Calculated properties

With r2SCAN, we obtain for Cu2LiO4V (I-42m) (temperature: 900, carriers: electrons, doping: 19) an effective polar optical phonon energy of 53 meV and a P-wave modulus (AMSET input) of 140 GPa.